{"formula": "SrMgRh", "sg": "Pnma, no. 62", "xc": "DFT (r2SCAN)", "unscreened Drude plasma energy [eV]": 3.10, "minimum principal-axis bare plasma energy ħω_p,min [eV]": 2.83, "lowest plasmon excitation energy [eV]": 6.83, "plasmonic figure of merit −ε′/ε″ at 633 nm": 0.17, "αs (opaque sample) [%]": 42, "daylight transmittance of a 10 nm film [%]": 28}